First-principles data

With HSE06, we obtain for Ga-substituted polar orthorhombic Hf0.75Zr0.25O2 with Ga on 12.5% of cation sites and 3.12% of the O sites vacant to compensate it (zero external stress, one Hf21Zr7Ga4O62 SQS supercell, one domain, index 1 for the long axis and 3 for the polar axis, pointing along P relative to fluorite) (remark: not checked against measurements; the polar phase is strongly distorted) an e33 of -1.34 C m⁻², an e31 of -1.77 C m⁻², an e32 of -1.41 C m⁻², an e15 of -0.21 C m⁻² and an e24 of 0.45 C m⁻².